Computed values

- quartz (SiO2) (P3221), defect pair of nitrogen incorporated on the oxygen sublattice and the lithium interstitial, charge 0, atom: N with 2 Si at 1.63 Å and 1 Li at 1.93 Å, part of the defect: r2SCAN ΔSCF (remark: such values missed their lab check) N 1s core-level binding energy shift relative to substitutional N on the O site in charge state -1 1.50 eV, initial-state N 1s binding-energy shift with respect to the N_O defect with charge -1 1.43 eV, final-state relaxation contribution to the N 1s BE shift (reference: N on the O sublattice at charge -1) 0.07 eV
- Ir(111), with a quarter layer of O in fcc hollows (2×2), N atom (bonded to N, and to Ir of the surface) of intact adsorbed N2, coverage 0.98 per nm²: RPBE ΔSCF on r2SCAN+rVV10 geometries (remark: not checked against measurements) N 1s core-level shift (CLS) in binding energy from N bonded to N in the free N2 molecule, after addition of the adsorbate-free work function -3.81 eV